Within GLLB-SC, Ca5Ga2As6 (Pbam) is found to have a computed minimum direct gap minus fundamental gap from GLLB-SC of 0.00 eV.

Within GLLB-SC, K₃AuSn₄ (Pmmn) is found to have a computed minimum direct gap minus fundamental gap from GLLB-SC of 0.16 eV.

Within GLLB-SC, FeSi-type RuSi is found to have a computed minimum direct gap minus fundamental gap from GLLB-SC of 0.14 eV.

Within GLLB-SC, MoSBr (F4̄3m) is found to have a computed minimum direct gap minus fundamental gap from GLLB-SC of 0.00 eV.

Within GLLB-SC, In₂ZrI₆ (P2₁/c) is found to have a computed minimum direct gap minus fundamental gap from GLLB-SC of 0.04 eV.

NbFeSb (F-43m) was studied in GLLB-SC, where its computed minimum direct gap minus fundamental gap from GLLB-SC equals 0.73 eV.